{"compound": "bare Co(0001)", "system": "surface Co atom (bonded to 9 Co, and to F of the adsorbate; 0.1 Å above the adsorbate-free surface's top heavy atom; one of 3 alike) beside adsorbed atomic F, coverage 1.19 per nm²", "method": "PBEsol ΔSCF on r2SCAN+rVV10 geometries", "remark": "its lab check passed, but had no case like this; its calibration, in a metal, may not carry over; about the mean of a spin-split line", "Co 2p3/2 BE (vs. E_F, one-point calibration to experiment) [eV]": 778.15}